First-principles data

## Fe1 Ni1 Pd1 Pt1 (Pmmm)
DFT-r2SCAN results
magnetization M: 1.28 μ_B/atom

## S2 Sn1, isolated sheet, bilayer, 0° twist, S over deeper-lying S
DFT-r2SCAN results
ionisation energy: 7.04 eV

## ScInGaAlO6 (R3), 2 + 2 superlattice
DFT-PBE results
electron effective mass m*: 0.34 m_0

## Ge1 Ni1 Pd1 Si1 (Pm), 2/2 superlattice
DFT-PBE results
formation enthalpy: -0.41 eV atom⁻¹

## Ba1 O4 Sr1 (P4/mmm), 1/1 superlattice
DFT-PBE results
electron effective mass m*: 0.60 m_0

## Ga1 In1 S1 Se1 (P2<sub>1</sub>), 2/2 superlattice
DFT-PBE results
remark: doubtful: the k-points may have missed a band edge, or a crossing of bands
theoretical energy gap: 1.11 eV

## Ni1 Ru2 (P-3m1)
PET-OMat-S (machine-learned potential) results
V/N: 13.0 Å³ per atom

## Ag2Ga2SeSTe2 (P3m1), 2 + 2 superlattice
DFT-PBEsol results
formation enthalpy: -0.16 eV atom⁻¹